First-principles data

crystal	space group	case	theory	remark	result	observed
YScCSe	P63mc	neutral Y interstitial, 32-atom cell	r2SCAN+SOC	-	DOS within ~0.4 eV of EF 0.259 states/eV per atom	-
triclinic ordered Sr0.7Ca0.3 (100)	No. 2	film thickness 11.1 Å	optB88-vdW	doubtful	DOS within ~0.2 eV of EF 1.314 states/eV per atom	-
tetragonal AuCuBa2O4	No. 123	neutral interstitial Cu (Cu_i), 32-atom simulation cell	BEEF-vdW	-	DOS within ~0.4 eV of EF 0.463 states/eV per atom; maximum spin magnetic moment on a single atom 0.000 μ_B	-
tetragonal Ag5La4Sr (110)	No. 123	film thickness 5.3 Å	HISS	-	DOS within ~0.2 eV of EF 0.923 states/eV per atom	-
orthorhombic NiNbGe (010)	No. 62	film thickness 5.6 Å	DFT-HSE06	-	work function φ 4.68 eV	-
rhombohedral Al2ZnBa (11-20)	No. 166	film thickness 6.5 Å	PET-MAD-S 1.6 (machine-learned potential)	-	surface formation energy 0.70 J/m2	-
SrCd2	Imma	(110) surface, 4.3 Å film	WC	-	surface formation energy 0.91 J/m2	-
Nb3Co3GeSi2	P-6	Ga substituting for Si (next to 3 Co and 6 Nb), 25% Ga	DFT-PBEsol	doubtful: the average over energy may be far from the value at the Fermi level itself, and can even change the other way	DOS within ~0.4 eV of EF 0.846 states/eV per atom; spin polarization around the Fermi energy -2.24 %	-
monoclinic InClBr2	No. 5	nanosheet, 1 ML	r2SCAN+D3(BJ)	-	E_vac − E_VBM 7.80 eV	-
CoNiCuAl	F-43m	(110) surface, 4.0 Å film	DFT-r2SCAN	-	DOS within ~0.2 eV of EF 0.592 states/eV per atom; spin polarization around the Fermi energy -15.11 %; maximum spin magnetic moment on a single atom 1.645 μ_B	-
orthorhombic Sn7CdO8	No. 25	nanosheet, 2-layer-thick film	r2SCAN+rVV10	-	theoretical smallest direct gap 0.345 eV	-
hexagonal Ti2GeN	No. 194	substitutional W impurity at the Ti site (WTi), 1/16 substitution	DFT-PBEsol	-	DOS within ~0.4 eV of EF 0.536 states/eV per atom	-
CaZrO3	-	(010) film, about 10 Å thick (on the ordered crystal's own axes), with Sr for the outermost Ca	DFT-HSE06	-	E_vac − E_VBM 3.17 eV	-
BiTaO4	Pnc2	neutral O vacancy (3-fold site), 24-atom cell	DFT-r2SCAN	-	theoretical widest band gap in the vicinity of the Fermi level 1.630 eV; theoretical E_LUMO − E_HOMO 1.619 eV	undoped BiTaO4 (phase not stated): band gap 2.7 eV
orthorhombic Ru3Ba4O10	No. 64	substitutional P impurity at the O site (PO) (site 1 of 4), 1/20 substitution	DFT-HSE06	-	net magnetic moment of the simulation cell (spin only) 5 μ_B; maximum spin magnetic moment on a single atom 1.197 μ_B	-
Ti4Nb12GaB15	Fmm2	-	DFT-r2SCAN	-	a 6.614 angstrom; cell parameter along the b axis 12.69 angstrom; unit-cell edge length c 17.56 angstrom	-
hexagonal AlTi4C2S	No. 187	neutral Ti vacancy defect (VTi) (site 1 of 2), 32-atom simulation cell	DFT-PBEsol	-	DOS within ~0.4 eV of EF 0.392 states/eV per atom	-
In4S5Br	-	nanosheet, middle one of the dopant pairs	MACE-MPA-0 (machine-learned potential)	-	pair interaction energy (negative = attractive) 0.389 eV	-
rhombohedral Ga4CuIr2Sr	No. 166	-	PET-OMat-S (machine-learned potential)	-	mean atomic volume 18.4 Å3/atom	-
Fe2IrRh3Pt3	Cm	-	DFT-PBEsol	not the ground state	DOS within ~0.4 eV of EF 1.194 states/eV per atom; spin polarization around the Fermi energy 3.68 %; maximum spin magnetic moment on a single atom 2.890 μ_B; mixing energy relative to Fe2Ir4Pt3 and Fe2Rh4Pt3 in the C2/m structure -7.800 meV/atom	-
cubic InCuPdRh	No. 216	-	PET-OMat-S (machine-learned potential)	-	incompressibility 151 GPa	-
orthorhombic VTi2HfO8	No. 71	-	DFT-PBEsol	-	net magnetic moment μ 0.08 Bohr magnetons per atom	-
L12 Cu3Pd	-	-	optB86b-vdW	-	theoretical E_gap 0.00 eV	Cu3Pd (Fm-3m): band gap 0 eV (a metal, no gap)
Zr4CoAg	P4/mmm	-	DFT-r2SCAN	-	DOS within ~0.2 eV of EF 0.533 states/eV per atom; spin polarization around the Fermi energy -6.13 %; maximum spin magnetic moment on a single atom 1.390 μ_B	-
tetragonal RhLaSiN (100)	No. 129	film thickness 4.0 Å	DFT-HSE06	doubtful: it includes the strain energy of another functional's geometry	surface formation energy 1.43 J/m2	-
tetragonal CoIrMo2 (110)	No. 123	film thickness 5.7 Å	DFT-HSE06	-	theoretical E_gap 0.00 eV	-
LaPt2ZnSi	P4/nmm	(100) surface, 6.3 Å film	DFT-HSE06	-	work function φ 3.73 eV	-
tetragonal Cu2Y2Mg (100)	No. 127	film thickness 11.4 Å	r2SCAN+SOC	-	work function φ 3.17 eV	-
Sc12InAl3	P4/mmm	Cd substituting for Al (site 2 of 2), 1 in 6	DFT-r2SCAN	-	a 4.463 angstrom; unit-cell edge length c 17.84 angstrom; mean distance between the dopant and its 12 nearest neighbours 3.171 angstrom; relative change in volume per atom 0.665 %	-
HfSn3S8	Pm	Sb substituting for Sn (site 2 of 3), 1 in 6	r2SCAN+D3(BJ)	-	theoretical E_LUMO − E_HOMO 0.000 eV	-
orthorhombic HfFr4Te4	No. 42	-	PET-MAD-S 1.6 (machine-learned potential)	-	mean atomic volume 52.9 Å3/atom	-
orthorhombic Ni5Fe3Ir6	No. 38	-	DFT-PBEsol	-	incompressibility 265 GPa	-